## Y6Te3Se2 in C2/m, no. 12, neutral Y-site vacancy (next to 3 Se and 3 Te), 33-site supercell, all Δμ = 0 relative to the elemental phases
r2SCAN+rVV10 results
formation energy E_f: 1.2 eV

## NaH (sodium hydride) in Fm-3m, no. 225, neutral Na-site vacancy, 54-atom supercell, H-rich conditions
GGA-PBEsol results
formation energy E_f: 2.7 eV

## CsC2O2 in C2/m, no. 12, neutral O-site vacancy, 40-site supercell, all Δμ = 0 relative to the elemental phases
LDA results
remark: doubtful: it includes the strain energy of another functional's geometry
formation energy E_f: 4.9 eV

## InAl7N8 in Cm, no. 8, neutral Al-site vacancy (site 3 of 5), 32-site supercell, all Δμ = 0 relative to the elemental phases
SevenNet-l3i5 (machine-learned potential) results
formation energy E_f: 9.0 eV

## SrAg2SnS3Se in P1, no. 1, neutral Ag-site vacancy (site 2 of 2), 32-site supercell, all Δμ = 0 relative to the elemental phases
PBEsol+D3 results
remark: doubtful: it includes the strain energy of another functional's geometry
formation energy E_f: 0.4 eV

## Co9Se8 in I4/mmm, no. 139, neutral Se-site vacancy (4-fold site), 34-atom supercell, Se-rich conditions
r²SCAN results
remark: doubtful
formation energy E_f: 2.3 eV

## CrSn4Se8 in R-3m, no. 166, neutral Se-site vacancy (3-fold site), 26-site supercell, all Δμ = 0 relative to the elemental phases
GGA-PBEsol results
formation energy E_f: 0.9 eV

## Ca2Ag4ZnAl3 in P-4m2, no. 115, neutral O interstitial, 30-site supercell, all Δμ = 0 relative to the elemental phases
r²SCAN results
formation energy E_f: -3.8 eV